Simulation summary

ferroelectric orthorhombic HfO2, complex of substitutional titanium on the hafnium site and a vacant oxygen site (Ti_Hf–Va_O), charge -1, spin 1/2, on the O site with 4 Hf at a mean 2.18 Å, about C1 symmetry, nucleus: Hf with 6 O at 2.04 to 2.21 Å, 3.35 Å from the atom with the most spin by r²SCAN on HSE06 geometries (remark: the electron may be partly the host's own) => net spin within the atom's Voronoi cell 0.029 electrons
4H-SiC (P63mc), Ga on Si's site next to S on C's site, 4H polytype, charge 0, spin 1/2, on the hexagonal site of C and the hexagonal site of Si, about C1 symmetry, nucleus: C with 4 Si at 1.87 to 1.90 Å, 4.52 Å from the atom with the most spin by HSE06 (remark: may not be the lowest state of this charge; the cell is far too small for this state; sensitive to the k-mesh) => net spin within the atom's Voronoi cell 0.011 electrons, net s-electron spin within the atom's projector augmented-wave sphere 0.005 electrons, p-orbital spin population in the atom's PAW sphere 0.002 electrons
Si-I, complex of gallium at a substitutional site and a manganese interstitial defect (Ga_Si–Mn_i), charge +1, spin 5/2, about C3v symmetry, nucleus: Si with 3 Si at 2.35 to 2.40 Å, 1 Ga at 2.49 Å and 1 Mn at 2.71 Å, 2.71 Å from the atom with the most spin, mean of 3 alike by PBEsol on HSE06 geometries => net spin within the atom's Voronoi cell 0.081 electrons
HfZrO4 (hafnium zirconium oxide) (Pc), substitutional scandium on the hafnium site (Sc_Hf), polar orthorhombic phase, Hf and Zr in alternate (001) planes, charge +1, spin 1, about C1 symmetry, nucleus: Sc with 7 O at 2.08 to 2.25 Å, part of the defect, 2.15 Å from the atom with the most spin by DD-PBE0 on HSE06 geometries (remark: a lower, rearranged state exists) => net spin within the atom's Voronoi cell -0.019 electrons